Calculated properties

gaseous As(vinyl)2⁺, singlet, cation of: divinylarsenic | ωB97X-D3(BJ) | distance between the central As atom and a coordinating C atom 1.863 Å | carbon–arsenic–carbon angle 102 degrees
gaseous AsEt⁻, doublet, anion of: ethylarsenic | ωB97X-D3(BJ) | distance between the central As atom and a coordinating C atom 2.004 Å
gaseous AsMe2(NCO)⁺, doublet, cation of: (isocyanato)dimethylarsine | ωB97X-D3(BJ) | distance between the central As atom and a coordinating C atom 1.923 Å | d(As–N) 1.766 Å | carbon–arsenic–carbon angle 113 degrees | smallest carbon–arsenic–nitrogen angle 105 degrees | θ_max(C–As–N) 109 degrees
gaseous AsEt, name: ethylarsenic | ωB97X-D3(BJ) | distance between the central As atom and a coordinating C atom 1.963 Å
gaseous AsMe2(OiPr) | PBE0-D3(BJ) | interatomic distance between the central arsenic atom and the carbon atom of the ligand 1.949 Å | interatomic distance between the central arsenic atom and the oxygen atom of the ligand 1.805 Å | IAO charge on the central As 0.79 e | central-atom As charge from Bader charge analysis 1.19 e
gaseous AsPhCl2⁺, doublet, cation of: dichloro(phenyl)arsine | ωB97X-D3(BJ) | distance between the central As atom and a coordinating C atom 1.881 Å | distance between the central As atom and a coordinating Cl atom 2.088 Å | C–As–Cl angle 110 degrees | chlorine–arsenic–chlorine angle 108 degrees